1. technetium tetrabromide (P2/m): r²SCAN+rVV10 net magnetic moment μ 0.0 Bohr magnetons per atom
2. Zn2Sm (Fd-3m): r²SCAN (remark: 4f moments left out) net magnetic moment μ 0.0 Bohr magnetons per atom
3. NiCuKF6 (F-43m): r²SCAN net magnetic moment μ 0.0 Bohr magnetons per atom
4. CdRbBrCl2 (Imma): r²SCAN net magnetic moment μ 0.0 Bohr magnetons per atom
5. RuSnS (P21/c): r²SCAN+rVV10 net magnetic moment μ 0.0 Bohr magnetons per atom
6. V2NbFeO8 (Cm): r²SCAN+U net magnetic moment μ 0.0 Bohr magnetons per atom
7. V2Hg3O8 (R-3m): r²SCAN net magnetic moment μ 0.0 Bohr magnetons per atom
8. half-Heusler SnRhTi: r²SCAN net magnetic moment μ 0.3 Bohr magnetons per atom
9. cadmium hydroxide (Pna21): r²SCAN+D3 net magnetic moment μ 0.0 Bohr magnetons per atom
10. KPbAs (P63/mmc): r²SCAN net magnetic moment μ 0.0 Bohr magnetons per atom
11. nickel gallium sulfide (P-3m1): r²SCAN+rVV10 net magnetic moment μ 0.0 Bohr magnetons per atom
12. Mn2GeP (Pmma): r²SCAN net magnetic moment μ 1.6 Bohr magnetons per atom
13. 2H-barium cobaltite: r²SCAN (remark: the magnetic order is undecided) net magnetic moment μ 0.2 Bohr magnetons per atom
14. Ba2AgReO6 (Fm-3m): r²SCAN net magnetic moment μ 0.0 Bohr magnetons per atom
15. Fe2TlRbO4 (R-3): r²SCAN+U net magnetic moment μ 0.0 Bohr magnetons per atom
16. cobalt chloride (P42/nmc): r²SCAN net magnetic moment μ 0.0 Bohr magnetons per atom